First-principles data

Crystal & Space group & Method & Remark & Result \\
\hline
KTP-type FGaKO$_{4}$P & - & r2SCAN & - & theoretical density 3.53 g/cm3; energy above the convex hull of competing phases -37 meV atom⁻¹; cohesive energy 4.97 eV per atom \\
HPd & Pbam & linear response in r²SCAN & - & dimensionless e-ph coupling constant 0.35 \\
CsAgSiTe3 & Cmme & r²SCAN+rVV10 & - & theoretical density 4.85 g/cm3; energy above the convex hull of competing phases 68 meV atom⁻¹; cohesive energy 3.14 eV per atom \\
BaF$_{8}$Xe & P422 & r²SCAN+rVV10 & - & ΔH$_{f}$ -1.82 eV per atom \\
O$_{3}$SrZn$_{2}$ & Imm2 & r2SCAN & - & magnetic moment 0.00 μB per atom \\
CsKSb & Pnma & r²SCAN+rVV10 & - & largest principal value of the r2SCAN BTE lattice thermal conductivity tensor at 300 K 0.47 W/mK \\
Ca$_{2}$NbO$_{6}$Ti & R$\bar{3}$ & r²SCAN+rVV10 & - & V/N 11.7 A^3/atom \\
Bi$_{2}$F$_{2}$O$_{4}$Th & Cmcm & HSE06 & - & calculated band gap 3.66 eV \\
Sr3Ca2YAlSn5O18 & P21/m & MPB, on r²SCAN with the gap of HSE06 & - & minimum wavelength for anomalous GVD in a waveguide 586 nm \\
LiHgPS4 & I-4 & r²SCAN+rVV10 & - & G 17 GPa; elastic modulus 44 GPa \\
In$_{3}$Se$_{4}$ & P1 & r²SCAN+rVV10 & - & ΔH$_{f}$ -0.67 eV per atom \\
O$_{11}$V$_{2}$W$_{2}$ & C2/m & r²SCAN+U & without LO-TO splitting & ω$_{max}$(Γ) 1005 cm-1 \\